We ran r2SCAN+rVV10 on the band of the bend of OH bonded to Si (mixed with the Si-O stretch of OH bonded to Si; motion of the slab's own bonds; the higher in wavenumber of 2 such; 4 modes per cell) at the reacting site before the step O-SiMe3* + WF6 → O-WF5* + SiMe3F (earlier: SiMe3(NMe2) binds at O-H and loses NMe2 as HNMe2) on (101)-oriented alpha-cristobalite SiO2 with 4.9 Q3 Si-OH surface sites per nm² (1.6 nm² cell) and found that its share of the named motion in the band is 55 %.